First-principles data

[r²SCAN+U] spinel Cu2GeO4 (I4_1/amd): formation energy = -1.27 eV per atom